Computed values

We ran GGA-PBEsol on C7GeSi6 (I-4m2) and found that its aggregate shear-wave velocity V_S is 7.029 km s⁻¹ and its elastic-constant Debye temperature T_D is 1051 K.
When In2GaAl2N5 (I-4m2) is calculated with GGA-PBEsol, the aggregate shear-wave velocity V_S is 3.809 km s⁻¹ and the elastic-constant Debye temperature T_D is 545.4 K.
We ran MACE-MPA-0 (machine-learned potential) on the manganese zinc cobalt selenide MnZn2CoSe4 (P-42m) (remark: doubtful: it relaxed to a cell whose proportions differ from the given one's by over 8%) and found that its aggregate shear-wave velocity V_S is 1.774 km s⁻¹ and its elastic-constant Debye temperature T_D is 205.2 K.
We ran GGA-PBEsol on ordered GaP0.6Sb0.4 (Imm2) and found that its aggregate shear-wave velocity V_S is 2.930 km s⁻¹ and its elastic-constant Debye temperature T_D is 339.6 K.
We ran SevenNet-l3i5+D3(BJ) (machine-learned potential) on B2Ba2CaS5Se (Cm) and found that its aggregate shear-wave velocity V_S is 2.072 km s⁻¹ and its elastic-constant Debye temperature T_D is 239.8 K.
When the calcium aluminum lead oxide Ca6AlPbO2 (Fm-3m) is calculated with MACE-MPA-0 (machine-learned potential), the aggregate shear-wave velocity V_S is 3.104 km s⁻¹ and the elastic-constant Debye temperature T_D is 357.8 K.
When La2NaOS5Ta (P1) is calculated with GGA-PBEsol, the aggregate shear-wave velocity V_S is 2.058 km s⁻¹ and the elastic-constant Debye temperature T_D is 245.5 K.
We ran GGA-PBEsol on KRbAg2ZrTe4 (P2) and found that its aggregate shear-wave velocity V_S is 1.397 km s⁻¹ and its elastic-constant Debye temperature T_D is 144.9 K.
When ordered AlAs0.5Sb0.5 (R3m) is calculated with GGA-PBEsol, the aggregate shear-wave velocity V_S is 2.882 km s⁻¹ and the elastic-constant Debye temperature T_D is 322.5 K.
We ran GGA-PBEsol on intermetallic Mo2Ru3Ni (P-6m2) and found that its aggregate shear-wave velocity V_S is 3.232 km s⁻¹ and its elastic-constant Debye temperature T_D is 451.2 K.
When Cs2S2Se2SrZn2 (C2/m) is calculated with PET-OMAD-S+D3(BJ) (machine-learned potential), the aggregate shear-wave velocity V_S is 2.005 km s⁻¹ and the elastic-constant Debye temperature T_D is 221.3 K.
When Ca2MgCd3Sb4 (Cm) is calculated with PET-OMAD-S (machine-learned potential), the aggregate shear-wave velocity V_S is 1.978 km s⁻¹ and the elastic-constant Debye temperature T_D is 216.8 K.
We ran Stillinger-Weber (force field) on ordered ZnSe0.4S0.4Te0.2 (Imm2) and found that its aggregate shear-wave velocity V_S is 2.606 km s⁻¹ and its elastic-constant Debye temperature T_D is 306.2 K.
We ran PET-OMAD-S (machine-learned potential) on intermetallic Y3ScAg4 (Im-3m) and found that its aggregate shear-wave velocity V_S is 1.995 km s⁻¹ and its elastic-constant Debye temperature T_D is 237.3 K.
When the francium cesium rhodium fluoride FrCsRhF5 (Pmmm) is calculated with HSEsol, the aggregate shear-wave velocity V_S is 1.698 km s⁻¹ and the elastic-constant Debye temperature T_D is 201.1 K.
We ran GGA-PBEsol on BrFr2I4P (I4mm) and found that its aggregate shear-wave velocity V_S is 0.979 km s⁻¹ and its elastic-constant Debye temperature T_D is 90.83 K.